DFT results

## surface reaction AlCl3* + CuI* ⟶ AlCl3I* + Cu* on the Al-terminated (001) slab of θ-phase CuAl2
rev-vdW-DF2 results
Cu-I distance in the transition state (breaking bond): 3.31 Å
Al-I distance in the transition state (forming bond): 3.09 Å
magnitude of the transition state's imaginary frequency (rigid slab): 17 cm-1
net Bader charge on the adsorbate in the transition state: -2.53 e
zero-point correction to the forward barrier: 0.00 eV